Simulation summary

(Y, W) co-doped anatase TiO$_{2}$ (2 Y_Ti + 1 W_Ti in 16 f.u.), lowest in energy of the arrangements tried, cell shape and volume relaxed, space group P1, parent anatase cell axes with a ≤ b | r²SCAN+rVV10 (remark: not checked against measurements) | unit cell parameter a 3.774 Å | b lattice parameter 3.845 Å | lattice parameter c 10.028 Å | cell volume divided by the number of formula units 36.37 Å3 | maximum lattice angle deviation from 90° 0.2 °